| Crystal | Symmetry | System | Method | Remark | Result |
|---|---|---|---|---|---|
| Mn1 Sb2 Zr5 | I4/mcm | (210) face | r2SCAN meta-GGA | perhaps lowered by a distortion | surface energy 1.47 J/m² |
| Cr1 Mg2 O4 | Fd-3m | - | r2SCAN+U | - | shear modulus 93 GPa; Young's modulus 237 GPa |
| In5 Mg1 S8 | F-43m | - | r2SCAN meta-GGA | - | volume 23.2 Å³ per atom |
| Ag1 Sr3 | Pnma | - | r2SCAN meta-GGA | - | theoretical band gap 0.00 eV |
| LuAlO3 | Pnma | (121) surface | r2SCAN meta-GGA | - | surface energy 1.74 J/m² |
| Y5CuS4 | I4/m | temperature: 300 | HSE06 hybrid DFT | without scattering by electrons; metallic, and in good metals electrons carry most of the heat; the lattice part leaves out scattering by electrons, so may be too high | lattice thermal conductivity in its best direction at 300 K by the Boltzmann equation in HSE06 24.89 W/(m K); mean lattice thermal conductivity with one isotope of each element at 300 K by the Boltzmann equation in HSE06 23.21 W/(m K); lattice thermal conductivity along a at 300 K by the Boltzmann equation in HSE06 21.92 W/(m K); lattice thermal conductivity along b at 300 K by the Boltzmann equation in HSE06 21.92 W/(m K); lattice thermal conductivity along c at 300 K by the Boltzmann equation in HSE06 24.89 W/(m K) |
| Sc3TlB | Pm-3m | (210) surface | r2SCAN meta-GGA | - | work function 3.22 eV |
| O1 P1 Y1 Zn1 | R-3m | - | HSE06 hybrid DFT | - | energy of formation -2.01 eV per atom |
| Fe1 Sb2 Sc6 | P-62m | - | r2SCAN meta-GGA | - | width of the hyperbolic range of photon energy 0.00 eV; chroma C* 4; lightness L* 72; redness a* 2; yellowness b* 3; least plasma energy over polarisations 1.68 eV |
| Li2 O4 Si1 Zn1 | Pmn2₁ | - | r2SCAN, for one domain at 0 K | - | size of the longitudinal piezoelectric coefficient d along c 6.6 pC/N |
| KLiTe | P4/nmm | - | phonons at Γ and the response to a field (r2SCAN+rVV10) | - | static permittivity, as AMSET was given it 7.6; polar phonon's effective energy 24 meV |
| Al1 La3 O1 | Pm-3m | - | r2SCAN+rVV10 | - | density 6.04 g/cm³; energy above competing phases -34 meV/atom; cohesive energy 5.34 eV/atom; states at Fermi level 0.48 per eV per atom |